First-principles data

With DFT-r2SCAN, we obtain for Al₂SeTe₂ (I4₁md, #109) a formation energy of -0.6 eV per atom.
Calculations on BaGeSn (P2/c, #13) with vdW-DF2 (remark: doubtful: it includes the strain energy of another functional's geometry) yield a formation energy of -0.5 eV per atom.
Calculations on Pb₃SSeTe (P2₁/m, #11) with PET-MAD-S 1.6 (machine-learned potential) yield a formation energy of -0.6 eV per atom.
Calculations on NaPoSe₂ (I4₁/amd, #141) with DFT (LDA) (remark: doubtful: it includes the strain energy of another functional's geometry) yield a formation energy of -0.6 eV per atom.
With DFT-r2SCAN, we obtain for CuNi₂Ti₅ (I4/mmm, #139) a formation energy of -0.1 eV per atom.
With SG4, we obtain for AgAu₈Pd₂ (C2/m, #12) (remark: doubtful: it includes the strain energy of another functional's geometry) a formation energy of -0.1 eV per atom.
With OFR2, we obtain for BaSn₅Te₆ (C2/m, #12) (remark: doubtful: it includes the strain energy of another functional's geometry) a formation energy of -0.5 eV per atom.
Calculations on Ba6MgPbO2 (Fm-3m) with WC yield a formation energy of -1.2 eV per atom.